First-principles data

With PBE+D3(BJ), we obtain for a 2D sheet of YCl (two layers, parallel, Cl over Y) a unit-cell parameter a of 3.676 Å, a mean nearest-neighbor separation of 2.759 Å, a vertical height h between the lowest and highest atoms of 15.72 Å and a vertical separation of the two layer centers of 9.360 Å.
With PET-OMAD-S (machine-learned potential), we obtain for TiMoSi2 (space group P-6m2) an isotropic shear modulus μ (Hill approximation) of 66.37 GPa, an isotropic Young's modulus in the Voigt–Reuss–Hill (VRH) scheme of 174.7 GPa, an elastic constant C11 of 180.7 GPa, an elastic constant C12 of 115.9 GPa, an elastic constant C13 of 159.3 GPa and an elastic constant C33 of 288.2 GPa.
With DFT-PBE, we obtain for monoclinic AgCuNiSn (space group #6) a density of electronic states g(E) within roughly 0.4 eV on either side of the Fermi level of 0.439 states/eV per atom.
With DFT-r2SCAN, we obtain for 4H-ZnSe a mh* (harmonic average over directions) of 0.296 m_0. Experimentally, ZnSe (zincblende, F-43m) has a hole mass of 0.6 m_e (300 K).
Calculations on tetragonal Li2NaSi (space group #139) with DFT-PBE yield a formation energy of -0.07 eV/atom.
With EAM (force field), we obtain for CoCu (space group P4/nmm) (2 + 2 superlattice) a volume per atom of 11.5 Å^3/atom.
Calculations on trigonal Ni2SeS (space group #164) (4 + 4 superlattice) with DFT-PBE yield a theoretical E_gap of 0.00 eV.
Calculations on a sheet of WSTe (two layers, parallel, S over Te) with DFT-HSE06 yield a theoretical smallest direct gap of 0.811 eV.
Calculations on Co2Cu2AlIn (space group P3m1) (1 + 1 superlattice) with DFT-PBE yield a formation energy of 0.23 eV/atom.
With DFT-PBE, we obtain for monoclinic Al2Ga2P3As (space group #6) (2 + 2 superlattice) an average electron effective mass of 0.33 m_0.
Calculations on monoclinic Pb2Sn2S2TeSe (space group #6) (2 + 2 superlattice) with DFT-PBE yield a formation energy of -0.43 eV/atom.
With DFT-PBE, we obtain for a 2D sheet of WSe2 (two layers, parallel, Se over Se) a valence band maximum below the vacuum level of 4.96 eV.
Calculations on orthorhombic WReP2 (space group #25) with DFT-PBEsol yield a density of electronic states g(E) within roughly 0.4 eV on either side of the Fermi level of 0.462 states/eV per atom.
With SevenNet-l3i5+D3(BJ) (machine-learned potential), we obtain for a 2D sheet of HfSe2 (two layers, turned 180°, Se over a deeper Se) a binding energy per unit area between the two layers of 0.384 J m-2.
With rSCAN, we obtain for orthorhombic Cd2SeSO8 (space group #38) (1 + 1 superlattice) an average electron effective mass of 0.42 m_0.
Calculations on trigonal AgGaO2 (space group #156) with DFT (LDA) yield a density of electronic states g(E) within roughly 0.4 eV on either side of the Fermi level of 0.173 states/eV per atom.